{"compound": "2H-GaP", "system": "(10-10) face, d_slab = 6.7 Å", "method": "HSE06@PBE", "ionisation energy [eV]": 5.78, "observed": "GaP (F-43m): ionisation energy = 5.86 eV"}
{"compound": "ordered Sn0.5Ge0.5S", "space_group": "Cm", "system": "(010) face, d_slab = 3.9 Å", "method": "HSE06@PBE", "ionisation energy [eV]": 5.30}
{"compound": "M'-YTaO4", "space_group": "P2/c", "system": "(010) surface, 5.5 Å film", "method": "DFT (PBE)", "ionisation energy [eV]": 7.63}
{"compound": "magnesium cadmium zinc oxide (MgCdZnO3)", "space_group": "P3m1", "system": "(11-20) face, d_slab = 10.1 Å", "method": "DFT (PBEsol)", "ionisation energy [eV]": 5.52}
{"compound": "Sb2Se2Te", "system": "neutral vacant Se site (Vac_Se) (3-fold site) in a sheet, supercell of 35 atoms at an in-plane biaxial strain of -1.5%", "method": "HSE06@PBE", "remark": "doubtful", "ionisation energy [eV]": 5.12}
{"compound": "wurtzite LiBr", "space_group": "P63mc", "system": "(10-10) surface, 3.6 Å film", "method": "DFT (PBE)", "ionisation energy [eV]": 7.25}
{"compound": "ordered W0.5Mo0.5SSe", "space_group": "Cm", "system": "2D slab, 1-layer slab", "method": "DFT (PBEsol)", "remark": "doubtful", "ionisation energy [eV]": 5.27}
{"compound": "ordered SnS0.5Se1.5", "system": "2D slab", "method": "HSE03", "remark": "doubtful", "ionisation energy [eV]": 6.60}
{"compound": "scandium oxide (Sc2O3)", "system": "(0001) thin film, ca. 7 Å thick", "method": "rSCAN", "remark": "doubtful", "ionisation energy [eV]": 8.87}
{"compound": "rutile-type ZrO2", "space_group": "P42/mnm", "system": "(100) surface, 9.7 Å film", "method": "DFT-LDA", "ionisation energy [eV]": 7.82}
{"compound": "BaNCSCl", "space_group": "P21/m", "system": "(010) surface, 4.6 Å film", "method": "HSE06@PBE", "ionisation energy [eV]": 7.17}
{"compound": "barium hydride (BaH2)", "space_group": "Pnma", "system": "(001) face, d_slab = 11.6 Å", "method": "PBEsol+D3(BJ)", "ionisation energy [eV]": 3.63}
{"compound": "BrFNa2", "space_group": "P4/mmm", "system": "(110) face, d_slab = 8.4 Å", "method": "HSE06@PBE", "ionisation energy [eV]": 7.89}
{"compound": "zinc-blende GaAs", "space_group": "F-43m", "system": "(110) surface, 10.1 Å film", "method": "LAK", "ionisation energy [eV]": 5.23, "observed": "ionisation energy = 5.56 eV ((110) face)"}
{"compound": "MgZnO2", "space_group": "R3m", "system": "(11-20) surface, 8.2 Å film", "method": "HSE06 hybrid DFT", "ionisation energy [eV]": 6.68}
{"compound": "GeSb2SeTe3", "space_group": "R3m", "system": "2D slab, 2L", "method": "r2SCAN+rVV10", "remark": "doubtful", "ionisation energy [eV]": 5.22}